Computed values

La3Sn4Ge2 (C2/m)
functional: DFT (r2SCAN)
mean distance d_avg of the 3 nearest atoms from the Sn site: 2.905 Å